Compound, System, Method, Remark, Result
H/Si₀.₅Ge₀.₅(100)-(2×1) (1 H per dimer atom) + HCl (0.8 nm⁻²), "recoil ejection of Cl from the surface, single trajectory, topmost Cl bonded to 1 surface Si atom and given 4.99 eV of kinetic energy along the outward normal, 1.22 nm² supercell, T = 0 K", r2SCAN molecular dynamics, -, potential energy gain after 10.19 fs 0.86 eV; potential energy gain after 22.48 fs 1.99 eV; potential energy gain after 35.68 fs 2.87 eV; potential energy gain after 53.28 fs 3.64 eV; potential energy gain after 77.48 fs 3.94 eV
a-InGaZnO (In:Ga:Zn = 1:3:6), "Zn atom (bonded to 4 O; 3.29 Å from the defect) at interstitial H (charge -1; as H on metal; nearest metals Ga at 1.6 Å, Zn at 1.9 Å, Zn at 2.6 Å, Ga at 2.7 Å and Ga at 3.1 Å)", DFT-r2SCAN, "not checked against measurements; a learned potential made the glass; usually not the lowest form at this charge; without the cell's charged background, about 0.2 eV higher per unit of positive charge; with the core hole its sign may differ", initial-state Zn 1s core-level shift (CLS) from the mean Zn binding energy in the defect-free film -0.23 eV; change in the atom's initial-state Zn 1s binding energy on introducing the defect -0.10 eV
(H₂)_i in a-InZnO (In:Zn = 5:1), "EF = E_CBM, with respect to H₂(g)", HSE06 (relaxed in HSE06), a learned potential made the glass; not checked against measurements, site-to-site standard deviation of the formation energy E_f of undissociated H₂ beside voids (charge 0) 0.13 eV
gaseous Ru(NMe2), name: (dimethylamido)ruthenium, B2GP-PLYP-D3(BJ)//ωB97X-D3(BJ), not checked against measurements, vertical first electron affinity 0.54 eV; AEA 0.58 eV; negative-ion vertical detachment energy 0.59 eV
gas-phase dissociation Co(CO)(NO)(SMe2)⁺ → Co(CO)(SMe2) + NO⁺, -, ωB97M-V//ωB97X-D3(BJ), not checked against measurements; far from the other functionals; spin-contaminated, 0 K dissociation energy 4.57 eV
gas-phase dissociative ionization e⁻ + SnMe(NMe2) → Sn(NMe2) + CH3⁺ + 2 e⁻, -, B2GP-PLYP-D3(BJ)//ωB97X-D3(BJ), not checked against measurements, thermochemical reaction threshold ΔE(0 K) 12.16 eV
"(Be, Si)-codoped w-GaN with Be on 16.7% and Si on 16.7% of cation sites", "zero pressure, one Ga₃₂Be₈Si₈N₄₈ SQS", r2SCAN+rVV10, not checked against measurements, unit-cell edge length a 3.084 angstrom; cell parameter c 5.013 angstrom
a-InGaZnO₄, "Ga atom (with a share of the trapped electrons; neighbours O at 1.86, 1.89 and 1.96 Å; nearest metal In at 2.74 Å; 2.82 Å from the defect) at interstitial H (charge -1; as a hydroxyl; nearest metals Ga at 2.5 Å, Ga at 2.7 Å, In at 2.7 Å, Zn at 2.7 Å and Ga at 2.8 Å)", r2SCAN ΔSCF, "not checked against measurements; a learned potential made the glass; it may ionize in a larger cell; metals trap two of the electrons, and in HSE06 such forms are almost never as stable as charge +1; includes a lasting rearrangement of the glass; without the cell's charged background, about 0.2 eV higher per unit of positive charge", XPS chemical shift ΔEb of the Ga 2p level relative to its mean in the defect-free film -0.68 eV
the reaction RuCl2(CO)3* + Zn(C2H5)* → Zn(C2H5)Cl* + RuCl(CO)3* on Ru(0001), -, harmonic transition-state theory on RPBE//rev-vdW-DF2, "only an estimate, as no saddle converged; a reactant or product has no intact minimum", "log10 of the forward rate coefficient in s⁻¹ per surface site at 200 °C, for unit coverages of the reactants -0.7; log10 of the forward rate coefficient in s⁻¹ per surface site at 300 °C, for unit coverages of the reactants 1.5; log10 of the forward rate coefficient in s⁻¹ per surface site at 400 °C, for unit coverages of the reactants 3.1"
"O-deficient, Ga-doped monoclinic Hf₀.₅Zr₀.₅O₂ (P21/c), 12.5% of cation sites holding Ga and 3.12% of O sites empty for charge neutrality", "zero pressure, one Hf₁₄Zr₁₄Ga₄O₆₂ SQS", DFT (LDA), not checked against measurements, energy above the polar orthorhombic phase (Pca2_1) -40.6 meV per formula unit
amorphous In2O3, "In atom (bonded to 5 O; 3.10 Å from the defect) at interstitial H (charge +1; as a hydroxyl; nearest metals In at 2.6 Å, In at 2.6 Å, In at 2.7 Å, In at 3.1 Å and In at 3.3 Å)", HSE06 on r2SCAN geometries, "such values missed their lab check, which had only other elements; a learned potential made the glass", ¹¹⁵In C_Q 194 MHz
third intermediate in the aqueous cleavage of the Si-O bond of Si(OH)3-OTi(OH)3 (a cluster model of a silicate of Ti) by HF with H3O⁺, "3 further explicit waters, etchant at 1 mol/L, its parts already together, associative path; at this point: adduct", ωB97M-V/SMD//B3LYP-D4, -, WBI of the Si–O bond to the leaving group 0.62; net atomic charge of the silicon centre from intrinsic atomic orbitals 1.93 e; intrinsic atomic orbital (IAO) charge of the departing oxygen -0.86 e; Wiberg bond order (WBO) of the new silicon–fluorine bond 0.50